Calculated properties

Formula	Space group	System	Theory	Result
LuCuO2	R-3m	(01-18) slab	r²SCAN	H2 adsorption energy ΔE_ads in the molecular state from r2SCAN -0.48 eV
TaRe	Cmmm	-	r²SCAN	formation enthalpy -0.26 eV atom⁻¹
Ag2SnTe2Se	Cmc21	-	HSE06	calculated minimum direct band gap 0.53 eV
ScZr5N4	C2/m	-	r²SCAN	volume 14.5 Å3/atom
ordered CdTe0.2Se0.8	P3m1	-	r2SCAN with spin-orbit coupling	Rashba contribution to the spin texture at the conduction band edge (r2SCAN) 0.00 %; valley splitting energy at the top of the valence band with the r2SCAN meta-GGA 0.000 meV
Zr2TaSi2	P4/mbm	(100) surface	r²SCAN	work function Φ 3.93 eV
MnZr2N3	C2/m	-	r²SCAN	bulk modulus B 221 GPa
BaPdZn	P21/m	non-spin-polarized	r²SCAN	volume 25.7 Å3/atom